| compound | theory | remark | ε_∞ | static dielectric constant |
|---|---|---|---|---|
| amorphous Sb19Si18Te63 | r2SCAN+rVV10 | a learned potential made the glass | 12.1 | 22.8 |
| amorphous Na3.45O65.2K4.09Ba2.31Al3.04Si0.45P21.46 | r2SCAN+rVV10 | a learned potential made the glass | 2.31 | 6.16 |
| amorphous ZrYON (24.1 at.% Zr, 13.6 at.% Y, 49.9 at.% O and 12.5 at.% N) | r2SCAN+rVV10 | a learned potential made the glass | 4.97 | 24.0 |
| amorphous aluminum silicon lanthanum oxide (Al0.59Si0.22La0.19O1.61) | r2SCAN+rVV10 | a learned potential made the glass | 2.90 | 10.4 |